compound & symmetry & case & method & enthalpy of formation [eV per atom] \\
\hline
Nd6Mg22Zr & R3m & no spin & r²SCAN & -0.07 \\
CuAu-ordered InGaP$_{2}$ & P-4m2 & - & r2SCANh & -0.45 \\
Li$_{2}$MgGeTe$_{4}$ & I-42m & - & r2SCAN+rVV10 & -0.69 \\
W$_{9}$Si$_{18}$H & I-4m2 & no spin & r²SCAN & -0.20 \\
Ca$_{7}$BeNb$_{8}$F$_{48}$ & P1 & - & r²SCAN & -3.57 \\
Zr$_{5}$Al$_{2}$C$_{3}$ & R-3m & - & r²SCAN & -0.81 \\
MgZrAl$_{2}$ & P4/mmm & - & r²SCAN & -0.40 \\
Th$_{2}$O$_{3}$Te & P4/nmm & - & r2SCAN+rVV10 & -3.58 \\